Computed values

At the PBEsol on HSE06 geometries level, Na on Al's site in wurtzite AlN (space group P63mc) (charge -1, spin 1/2, about Cs symmetry, nucleus: N with 3 Al at 1.88 to 1.91 Å and 1 Na at 2.22 Å, with the most spin) shows a ¹⁴N isotropic hyperfine coupling constant of 12.3 MHz, an axial part b of the ¹⁴N hyperfine interaction (A∥ = a_iso + 2b) of 25.6 MHz, an e²Qq/h (¹⁴N) of 3.49 MHz and a net spin within the atom's Voronoi cell of 0.550 electrons.